Simulation summary

According to a mean-field microkinetic model on rev-vdW-DF2 (worse than guessing on published processes), Ir growth on Ir(211) by thermal ALD, half-cycle A: Ir(acac)(CO)2, half-cycle B: B2H6 (doses: 10 Pa for 2 s then 100 Pa for 10 s, with 5 s purges, acac: acetylacetonate) (remark: this model missed its lab check; every site acts as a step edge in the model; the precursor already loosens a ligand as it lands; the model has no sink for the precursor's carbon, so any that stays limits growth; saturation is unsure, as dense layers rebuild the surface; no growth of Ir, with solid B favoured; that may be false, as this functional puts deposition too far uphill) has a net Ir deposition per ALD cycle at 200 °C of 0.00 atoms/nm², a net Ir deposition per ALD cycle at 300 °C of 0.00 atoms/nm² and a net Ir deposition per ALD cycle at 400 °C of 0.013 atoms/nm².